Computed values

formula  case  method  remark  reaction energy per additional molecule as coverage goes from 3.64 to 4.55 nm⁻² (negative if favourable) [eV]  reaction energy per additional molecule as coverage goes from 4.55 to 5.21 nm⁻² (negative if favourable) [eV]
bare Cu(111) substrate  ordered monolayer of the alkyne C6H10 (R-C≡CH → RCC* + ½ H2, R = butyl)  optB88-vdW on rev-vdW-DF2 geometries  not checked against measurements; a small difference, which magnifies errors  -0.9  -0.8